Task: estimate the PBE result for GeSi₅C₅Sn (R3, #146) (under biaxial strain of -1% in the (0001) plane) (remark: doubtful).
Answer: electron effective mass 0.36 mₑ

Task: estimate the PBEsol result for Sr₂InVO₆ (Fm-3m, #225) (+1.5% [110]/[001] shear strain) (remark: doubtful).
Answer: electron effective mass 2.08 mₑ

Q: What does GLLB-SC give for Ag₂LiCl₂Br (P3m1, #156)?
A: The electron effective mass is 0.33 mₑ.

Task: estimate the PBEsol result for defect chalcopyrite HgAl₂Te₄ (remark: doubtful).
Answer: electron effective mass 0.28 mₑ